Calculated properties

| Crystal | Symmetry | Theory | Remark | Highest zone-center phonon frequency [cm-1] |
|---|---|---|---|---|
| Co3Ni | R-3m | PBEsol | without LO-TO splitting | 283 |
| BaCaBiBr | R-3m | PBEsol | without LO-TO splitting | 169 |
| BaV2F12 | P1 | PET-MAD-S 1.6+D3(BJ) (machine-learned potential) | without LO-TO splitting | 788 |
| Li4CuNCl2 | Immm | PET-MAD-S 1.6+D3(BJ) (machine-learned potential) | without LO-TO splitting | 798 |
| La2BiTe | R-3m | MACE-MPA-0 (machine-learned potential) | without LO-TO splitting | 120 |
| Co4ZnGa3 | P4/mmm | PET-OMat-S (machine-learned potential) | without LO-TO splitting | 257 |
| GaAl4As2Sb3 | I-4m2 | PET-OMat-S+D3(BJ) (machine-learned potential) | without LO-TO splitting | 359 |
| Ir3Ge | I4/mcm | PBEsol | without LO-TO splitting | 292 |
| NiTeS2 | R-3m | PBEsol | without LO-TO splitting | 329 |
| MgLaPd2Zn | I-4m2 | PET-OMat-S (machine-learned potential) | without LO-TO splitting | 245 |
| LaRuFeSi2 | I-4m2 | MACE-MPA-0 (machine-learned potential) | without LO-TO splitting | 369 |
| PtNi2CuAl4 | P4mm | MACE-MPA-0 (machine-learned potential) | without LO-TO splitting | 338 |
| Hf3Ru2Ni | P4/mmm | SevenNet-0 (machine-learned potential) | without LO-TO splitting | 126 |
| TiFeCuAl | F-43m | PBEsol | without LO-TO splitting | 325 |
| Zr2PdAl2 | P4/mbm | PBEsol | without LO-TO splitting | 393 |
| WPd3Cu2 | P4/mmm | EAM (force field) | doubtful: it relaxed to a cell whose proportions differ from the given one's by over 8%; without LO-TO splitting | 223 |
| NbCo5 | Cmmm | MACE-MPA-0 (machine-learned potential) | without LO-TO splitting | 236 |
| Pd2Bi | Cmc2_1 | PET-MAD-S 1.6 (machine-learned potential) | without LO-TO splitting | 169 |
| MgZrCo | Cmcm | EAM (force field) | doubtful: it relaxed to a cell whose proportions differ from the given one's by over 8%; without LO-TO splitting | 334 |
| CoPt2Cu2 | R-3m | EAM (force field) | without LO-TO splitting | 251 |
| CsInBr2 | C2/c | PET-OMAD-S (machine-learned potential) | without LO-TO splitting | 103 |
| FeCoNi3 | R3m | MEAM (force field) | without LO-TO splitting | 291 |
| V2MoCr | P4/mmm | PBEsol | without LO-TO splitting | 331 |
| CsAuTe2Se | C2/c | PBEsol | without LO-TO splitting | 190 |